Calculated properties

r2SCAN predicts that Mg4PdGa (I422) has a modulus of rigidity (G) of 22.6 GPa, an elastic modulus of 60.7 GPa, a lateral contraction ratio ν of 0.34, a density of 3.95 g cm⁻³, a bulk modulus (K) of 63.7 GPa and a universal anisotropy factor AU of 5.4.
r2SCAN+U gives VZrBa2O6 (I4/mmm) a modulus of rigidity (G) of 103 GPa, an elastic modulus of 256 GPa, a lateral contraction ratio ν of 0.24, a density of 6.29 g cm⁻³, a bulk modulus (K) of 165 GPa and a universal anisotropy factor AU of 0.03.
r2SCAN gives Co2La3Ge7 (Cmmm) a modulus of rigidity (G) of 52.6 GPa, an elastic modulus of 132 GPa, a lateral contraction ratio ν of 0.26, a density of 7.21 g cm⁻³, a bulk modulus (K) of 89.8 GPa and a universal anisotropy factor AU of 0.12.
r2SCAN predicts that BiPd6Se (R-3m) has a modulus of rigidity (G) of 17.7 GPa, an elastic modulus of 50.9 GPa, a lateral contraction ratio ν of 0.44, a density of 11.6 g cm⁻³, a bulk modulus (K) of 139 GPa and a universal anisotropy factor AU of 9.1.
r2SCAN predicts that Ni2Co3Fe3 (Immm) has a modulus of rigidity (G) of 89.0 GPa, an elastic modulus of 233 GPa, a lateral contraction ratio ν of 0.31, a density of 8.55 g cm⁻³, a bulk modulus (K) of 200 GPa and a universal anisotropy factor AU of 3.0.
r2SCAN predicts that SmRh6Ge4 (P-6m2) has a modulus of rigidity (G) of 83.9 GPa, an elastic modulus of 220 GPa, a lateral contraction ratio ν of 0.31, a density of 10.3 g cm⁻³, a bulk modulus (K) of 196 GPa and a universal anisotropy factor AU of 0.13.
r2SCAN predicts that PtPdLa2 (P21/m) has a modulus of rigidity (G) of 20.2 GPa, an elastic modulus of 55.8 GPa, a lateral contraction ratio ν of 0.38, a density of 9.45 g cm⁻³, a bulk modulus (K) of 79.2 GPa and a universal anisotropy factor AU of 0.62.
r2SCAN gives Ga3MnNb2 (R-3m) a modulus of rigidity (G) of 102 GPa, an elastic modulus of 250 GPa, a lateral contraction ratio ν of 0.23, a density of 8.18 g cm⁻³, a bulk modulus (K) of 155 GPa and a universal anisotropy factor AU of 0.03.
r2SCAN predicts that WYC2 (Pnma) has a modulus of rigidity (G) of 121 GPa, an elastic modulus of 306 GPa, a lateral contraction ratio ν of 0.26, a density of 9.46 g cm⁻³, a bulk modulus (K) of 214 GPa and a universal anisotropy factor AU of 0.09.
r2SCAN+rVV10 gives C10H10F2S2 (P-1) a modulus of rigidity (G) of 5.6 GPa, an elastic modulus of 14.5 GPa, a lateral contraction ratio ν of 0.30, a density of 1.61 g cm⁻³, a bulk modulus (K) of 11.8 GPa and a universal anisotropy factor AU of 1.2.
r2SCAN gives In4PtRhSr2 (Amm2) a modulus of rigidity (G) of 28.8 GPa, an elastic modulus of 74.1 GPa, a lateral contraction ratio ν of 0.29, a density of 7.94 g cm⁻³, a bulk modulus (K) of 54.3 GPa and a universal anisotropy factor AU of 0.94.
r2SCAN gives Pd4MnMo (P4/mmm) a modulus of rigidity (G) of 78.8 GPa, an elastic modulus of 207 GPa, a lateral contraction ratio ν of 0.31, a density of 10.8 g cm⁻³, a bulk modulus (K) of 185 GPa and a universal anisotropy factor AU of 0.72.